DFT results

r²SCAN gives SiHS in #80 an average volume per atom of 22.5 Å3/atom.

r²SCAN gives MoFe₂Co₂Be₁₈ in #227 an average volume per atom of 8.9 Å3/atom.